First-principles data

1. TaNb2MoW2 in C2/m: WC (remark: doubtful: it includes the strain energy of another functional's geometry) E_mix (ref. TaNb2Mo3 and TaNb2W3, both P2/m) -1.430 meV/atom
2. monoclinic MoNb4Ta2W5 in Cm: WC (remark: doubtful: it includes the strain energy of another functional's geometry) E_mix (ref. TaNb2Mo3 and TaNb2W3, both P2/m) -0.525 meV/atom